monoclinic HfGe2Si3N8 (Pm), +1.6% (100) biaxial strain | GGA-PBEsol | calculated bandgap: 2.7 eV
Li2NbSbO6 (R3) | HSE06@PBE | calculated bandgap: 4.9 eV
tetragonal KLaCr2O6 (P4/mmm), P = 2 GPa | GGA-PBE (remark: without LO-TO splitting) | highest optical phonon frequency at Γ: 551 cm-1
monoclinic TaNb3Si3Ge (Pm), +1.2% [001] uniaxial strain | r²SCAN | mean density of states in a window of roughly ±0.2 eV centred on EF: 0.379 states/eV per atom | energy difference ΔE with respect to the unstrained lattice: 1.306 meV per atom | axial stress under uniaxial loading (tensile positive): 2.117 GPa
tetragonal ZrNbCN (P4/mmm), +3.6% biaxial strain parallel to (001), zero out-of-plane strain | GGA-PBE | calculated bandgap: 0.0 eV
hexagonal MnTe (P63/mmc), P = 4 GPa | GGA-PBE | magnetic moment: 0.0 Bohr magnetons per atom
orthorhombic InNbO4 (Cmc21) | GGA-PBE | crystallographic density Dx: 5.552 g/cc | average nearest-neighbor distance ⟨dNN⟩: 1.951 Å | a: 3.577 Å | unit cell dimension b: 17.32 Å | lattice parameter c: 5.246 Å | average distance from the In site to its 7 nearest neighbors: 2.376 Å
hexagonal KPb2PBr2 (P-6m2), P = 2 GPa | GGA-PBEsol (remark: doubtful: the gap is so narrow that the bands may be crossed or inverted) | calculated bandgap: 0.1 eV
monoclinic Ca5CdO6 (Cm), +0.75% [100] uniaxial strain | PET-OMAD-S (machine-learned potential) | average volume per atom: 16 A^3/atom
hexagonal Ca5As3H (P63/mcm), -1% (0001) biaxial strain | GGA-PBE | mh* (harmonic average over directions): 0.185 mₑ | energy difference ΔE with respect to the unstrained lattice: 2.064 meV per atom | mean in-plane normal stress in the tension-positive convention: -1.388 GPa
tetragonal KInF4 (I-4m2) | LDA | heat of formation: -2.6 eV/atom
TiNbRu2 (P4/mmm) | PET-MAD-S 1.6 (machine-learned potential) | average volume per atom: 15 A^3/atom
cubic Zr4CN3 (Pm-3m) | MACE-MPA-0 (machine-learned potential) | vL (polycrystal): 8.050 km/s | shear sound speed (polycrystalline): 4.726 km/s | Debye temperature from elastic constants: 674.3 K
Bi2SeTe2, sheet | HSEsol | calculated bandgap: 1.3 eV
orthorhombic Ba2Ni2Al (Fdd2) | GGA-PBE | average volume per atom: 25 A^3/atom
SnS2 (Pa-3) | PET-OMat-S (machine-learned potential) | isotropic shear modulus μ (Hill approximation): 21.84 GPa | Hill Young's modulus EH: 59.43 GPa | c11: 89.11 GPa | c12: 62.12 GPa | c44: 30.16 GPa | isotropic Poisson ratio (VRH): 0.361